Simulation summary

1. AlB4NP4 in R3m, pressurized to 10 GPa: PBEsol density of electronic states g(E) within roughly 0.2 eV on either side of the Fermi level 0.209 states/eV per atom